formula	symmetry	case	observed	method	remark	enthalpy of formation [eV atom⁻¹]
Nb2As3P	C2/m	-	-	PBE	-	-0.57
monoclinic Sn5Ge3Si2	Cm	-	-	PW91	doubtful: it includes the strain energy of another functional's geometry	0.09
aluminum antimonide	-	-	formation enthalpy = -50.2 kJ/mol, or -0.26 eV/atom (zincblende, 300 K)	vdW-DF-C09	doubtful: it includes the strain energy of another functional's geometry	-0.14
monoclinic ZrSnS4	P2/m	-	-	PET-OMat-S+D3(BJ) (machine-learned potential)	-	-1.05
orthorhombic sodium triselenide	Cmc21	-	-	PBEsol	-	-0.65
Mg2TiGeO6	R3	-	-	r2SCAN	doubtful: it includes the strain energy of another functional's geometry	-2.82
Ta2PdS6	C2/m	sheet, 1 layer	-	PET-OMat-S (machine-learned potential)	doubtful: it includes the strain energy of another functional's geometry	-0.86
monoclinic In2Ga2SbAs3	Pm	-	-	PET-MAD-S 1.6 (machine-learned potential)	-	-0.32